First-principles data

Within DFT-r2SCAN, In2NbO5 (Pc, monoclinic) is found to have a magnetic moment of 0.00 μB per atom.

CaCoC (P4_2/mmc, tetragonal) was studied in DFT-r2SCAN, where its volume equals 15.9 Å3/atom.

GaZr2MoN5 (P1, triclinic) was studied in DFT-r2SCAN, where its enthalpy of formation equals -1.19 eV/atom.

LiGe2P3 (111) (Cmc2_1, orthorhombic) was studied in DFT-r2SCAN, where its surface energy γ equals 0.67 J/m².

Within r2SCAN+rVV10, InSnTe (0001) (R-3m, rhombohedral) is found to have an ionization potential (IP) of 4.91 eV.

Au2RuO3 (C2/m, monoclinic) was studied in DFT-r2SCAN, where its enthalpy of formation equals -0.39 eV/atom.

Pt2SnVSe6 (P2_1/m, monoclinic) was studied in r2SCAN+rVV10, where its ρ equals 7.74 g cm⁻³, its energy above the convex hull of competing phases equals 72 meV atom⁻¹, its atomization energy per atom equals 4.24 eV/atom and its D(EF) equals 0.26 per eV per atom.

LiMn4Ru2Pt4Cu (P4/mmm) was studied in DFT-r2SCAN, where its shear modulus G equals 76 GPa and its Young's modulus equals 198 GPa.

Within DFT-r2SCAN, NbReCo (Imma, orthorhombic) is found to have a maximum on-site magnetic moment of 1.62 Bohr magnetons, a μ0M of 0.00 T, an abs((N_↑ − N_↓)/(N_↑ + N_↓)) at EF of 0.00 % and an energy by which FM order is favored over the best competing order of -102 meV per magnetic atom.

Within r2SCAN+rVV10, BiCuInSe4 (R3m, rhombohedral) is found to have a ρ of 6.72 g cm⁻³, an energy above the convex hull of competing phases of 28 meV atom⁻¹, an atomization energy per atom of 3.31 eV/atom and a D(EF) of 0.13 per eV per atom.

Within DFT-HSE06, Ag2TaSbO6 (C2/m) is found to have a theoretical bandgap energy of 2.96 eV.

NbAu4 (I4/mmm, tetragonal) was studied in DFT-r2SCAN, where its volume equals 17.5 Å3/atom.

NiZn2Al (P4mm, tetragonal) was studied in DFT-r2SCAN, where its enthalpy of formation equals -0.29 eV/atom.

Within r2SCAN+rVV10, AlSn2Se5F (P2/m, monoclinic) is found to have a magnetic moment of 0.00 μB per atom.

Li4Tc2ON4 (610) (Pmma, orthorhombic) was studied in DFT-r2SCAN (remark: may be polar), where its surface energy γ equals 1.47 J/m².

P2O5 (Pmn21) was studied in r2SCAN+rVV10, where its enthalpy of formation equals -2.09 eV/atom. Experimentally, P4O10 (hexagonal, R3c) has a formation enthalpy of -3010 kJ/mol (298 K).

Within DFT-r2SCAN, Ni3Pt4 (R3) is found to have an enthalpy of formation of -0.08 eV/atom.

Within DFT-r2SCAN, MgGa2C2 (P-6, hexagonal) is found to have a magnetic moment of 0.00 μB per atom.

Within DFT-r2SCAN, Hf3Mn2GaN (Imma) is found to have a theoretical bandgap energy of 0.00 eV.

MgCrC (100) (Pbcm, orthorhombic) was studied in DFT-r2SCAN, where its surface energy γ equals 1.08 J/m².

Within DFT-r2SCAN, cubic CaF2 is found to have a shear modulus G of 44.2 GPa and a Young's modulus of 114 GPa. In experiments on it, the shear modulus is 42.4 GPa (fluorite, 298 K) and the Young's modulus is 108 GPa (cubic, 293 K, polycrystal average from single-crystal data).

V2FeIr (P-4m2, tetragonal) was studied in DFT-r2SCAN, where its volume equals 13.2 Å3/atom.

SrErCuFeO5 (P4mm, tetragonal) was studied in r2SCAN+U, where its shear modulus G equals 67 GPa and its Young's modulus equals 172 GPa.

Co2NiCu5 (R-3m) was studied in DFT-r2SCAN, where its volume equals 11.2 Å3/atom.

NiFeCrS4 (Imma, orthorhombic) was studied in DFT-r2SCAN, where its volume equals 17.0 Å3/atom.

Within r2SCAN+rVV10, AuNbSe4 (P63/mmc) is found to have a magnetic moment of 0.00 μB per atom.

Within DFT-PBEsol, Ti4Mn4Al (Pmma) is found to have a bulk modulus B of 172 GPa.

MgNb2Si (Pmc2_1, orthorhombic) was studied in DFT-r2SCAN, where its ρ equals 5.53 g cm⁻³, its energy above the convex hull of competing phases equals 64 meV atom⁻¹, its atomization energy per atom equals 5.24 eV/atom and its D(EF) equals 0.39 per eV per atom.

Within r2SCAN+rVV10, rock-salt LiBr (Fm-3m, cubic) is found to have a ρ of 3.58 g cm⁻³, an energy above the convex hull of competing phases of -927 meV atom⁻¹ and an atomization energy per atom of 3.29 eV/atom. Experimentally, LiBr (Fm-3m) has a density of 3.47 g/cm³ (rock salt, 295 K, X-ray density) and a cohesive energy of 622.48 kJ/mol (298.15 K, atomisation enthalpy at 298 K).

ordered Sn0.75Si0.25 (Im-3m, cubic) was studied in DFT-r2SCAN, where its ρ equals 6.25 g cm⁻³, its energy above the convex hull of competing phases equals 354 meV atom⁻¹, its atomization energy per atom equals 3.26 eV/atom and its D(EF) equals 0.50 per eV per atom.

Within DFT-r2SCAN, Ag5Au3Si2 (Imma) is found to have an enthalpy of formation of -0.03 eV/atom.

Pb3S (P6_3/mcm, hexagonal) was studied in r2SCAN+rVV10, where its magnetic moment equals 0.00 μB per atom.